DFT results

detailed balance with unit sticking on r²SCAN+rVV10//rev-vdW-DF2 predicts that cyclo-CH₂CH₂CH₂CH₂CH₂CH₂_ads at the Ru(0001) surface (remark: the same calculation in rev-vdW-DF2 missed its lab check on binding energies) has a log10 of the thermal desorption rate constant k_des in s⁻¹ at 200 °C of 5.7, a log10 of the thermal desorption rate constant k_des in s⁻¹ at 300 °C of 7.4 and a log10 of the thermal desorption rate constant k_des in s⁻¹ at 400 °C of 8.5. detailed balance with unit sticking on optB88-vdW//rev-vdW-DF2 gives MoI₃ adsorbed on the Mo(110) surface (remark: the same calculation in rev-vdW-DF2 missed its lab check on binding energies; a bond is so stretched that an adsorbate may be little more than its pieces; some starts fell apart, so it may be short-lived) a log10 of the thermal desorption rate constant k_des in s⁻¹ at 200 °C of -54.5, a log10 of the thermal desorption rate constant k_des in s⁻¹ at 300 °C of -41.8 and a log10 of the thermal desorption rate constant k_des in s⁻¹ at 400 °C of -32.9.